{"compound": "H-decorated As vacancy near the Al₂O₃ interface on the As-terminated In₀.₅Ga₀.₅As(001) surface", "system": "1.1 Å deep in In₀.₅Ga₀.₅As, interface 1, top As-terminated In₀.₅Ga₀.₅As(001)/Al₂O₃ interface", "method": "HISS", "remark": "one site in one model; one charge is only metastable; the passivant doesn't stay bonded at the defect; its depth differs with its charge; the same calculation in HSE06 missed its lab check", "transition level above valence band of In0.5Ga0.5As (+4/+2) [eV]": -0.56}